{"compound": "YGeSbO6", "space_group": "Cm", "method": "a calculation of effective masses (r2SCAN on HSE06's structure, without spin-orbit coupling)", "average effective mass of holes [m_0]": 3.12, "conduction-band density of states effective mass [m_0]": 0.42, "minimum directional electron effective mass [m_0]": 0.36, "maximum directional electron effective mass [m_0]": 0.51, "energy separation to the next conduction band at the CBM [eV]": 2.37, "DOS effective mass md* for holes [m_0]": 6.40}
{"compound": "hexagonal InGaO3", "space_group": "P63/mmc, hexagonal", "method": "r2SCAN, averaged at 300 K", "average effective mass of holes [m_0]": 2.61}
{"compound": "AlSiTe3", "space_group": "P-31m", "method": "r2SCAN, averaged at 300 K", "average effective mass of holes [m_0]": 0.56}
{"compound": "BaAgCuGeSe4", "space_group": "I-4, tetragonal", "method": "r2SCAN, averaged at 300 K", "average effective mass of holes [m_0]": 1.10}